Calculated properties

Calculations on substitutional S on the N site adjacent to substitutional Zn on the Al site in 2H-aluminum nitride (charge +1, spin 1/2, about Cs symmetry, nucleus: Al with 4 N at 1.87 to 1.91 Å, 1.91 Å from the atom with the most spin, mean of 2 alike) with HSE06 hybrid DFT (remark: the isotropic part lacks core polarization) yield an isotropic ²⁷Al HFCC of -24.7 MHz and an axial part b of the aluminum-27 hyperfine interaction (A∥ = A<sub>iso</sub> + 2b) of 1.15 MHz. Calculations on missing oxygen atom in amorphous Sn-Zn oxide with an Sn-to-Zn atomic ratio of 1:1 (average over sites) with DD-PBE0 (remark: a learned potential made the glass; not checked against measurements; some of its traps are shallow in r2SCAN, and may ionise in a larger cell) yield a (2+/0) defect level below the bottom of the conduction band of 0.36 eV, a thermodynamic transition level ε(+2/0) measured downwards from the CBM, after any downhill hop in each charge state of 0.11 eV and an E<sub>CBM</sub> − E(+2/0) with both charge states at the same site of 0.51 eV. Calculations on H<sub>2</sub> on Al/Rh-terminated RhAl(110) with 4.9 preadsorbed I atoms/nm² (surface cell area 1.01 nm²) with RPBE//rev-vdW-DF2 (remark: the same calculation in rev-vdW-DF2 missed its lab check on clean surfaces) yield an E<sub>ads</sub> (negative if bound) of 0.07 eV. With r2SCAN meta-GGA, we obtain for a Ga atom (with a share of the trapped electrons; neighbours O at 1.89, 1.90 and 1.97 Å; nearest metal Zn at 2.47 Å; 3.17 Å from the defect) at interstitial H (charge -1; as a hydroxyl; nearest metals Zn at 2.5 Å, Ga at 2.5 Å, Zn at 2.6 Å, Zn at 2.7 Å and Zn at 3.0 Å) in a-GaZnO (Ga:Zn = 1:2) (remark: a learned potential made the glass; metals trap two of the electrons, and in HSE06 such forms are almost never as stable as charge +1; includes a lasting rearrangement of the glass) an excess s-electron population in the atomic sphere over that of the same atom in the absence of the defect of 0.10. With rev-vdW-DF2, we obtain for the band of the wag of SiH2 bonded to Ge and Si (one mode per cell) at the reacting site after the step Si2H6(g) → Si2H5* + H* (at two bonded surface atoms (bare Si and bare Ge)) on otherwise H-covered Si(110) (1.3 nm² cell) (remark: not checked against measurements; the product may have lower forms) an out-of-plane IR intensity per cell of 71 km/mol. With r2SCAN ΔSCF on r2SCAN+rVV10 geometries, we obtain for an F atom (in C2F3O2; bonded to C, and to Y of the surface) of the adsorbed product of the step OH* + CF3COOH → O2CCF3* + H2O on surface-hydroxylated bixbyite-structured Y<sub>2</sub>O<sub>3</sub>(111) bearing 3.1 bridge-bonded OH per nm² (coverage = 0.52/nm2) (remark: not checked against measurements; the product may have lower forms) a F 1s BE shift (reference: F attached to C in CF<sub>3</sub>COOH vapor) of -1.59 eV, an initial-state component of the F 1s binding energy shift with respect to F bound to C in gaseous CF<sub>3</sub>COOH of -0.08 eV and a screening contribution to the F 1s binding energy shift with respect to F bound to C in gaseous CF<sub>3</sub>COOH of -1.51 eV. Calculations on the band of the rock of NH2 bonded to Si (2 modes per cell) at the reacting site after the step N-H* + SiPh(OMe)3 → N-SiPh(OMe)2* + MeOH on β-Si<sub>3</sub>N<sub>4</sub>(0001) (NH<sub>2</sub>: 6.0 nm⁻², NH: 6.0 nm⁻²) (cell area 1.5 nm²) with rev-vdW-DF2 (remark: not checked against measurements; the product may have lower forms) yield an out-of-plane IR intensity per cell of 18 km/mol. Calculations on interstitial C next to a vacancy of Al in Al3Ta in I4/mmm (vacancy on the 2b Al site, D022 structure) with r2SCAN meta-GGA yield a relaxation volume V<sub>rel</sub> calculated with a supercell of 256 lattice sites of 3.6 Å³, a distance from the point-defect atom to the closest tantalum atom of 2.03 Å, a distance from the C defect atom to the center of the vacant site of 1.83 Å and a net atomic charge of the C defect atom from Bader analysis of -2.69 e.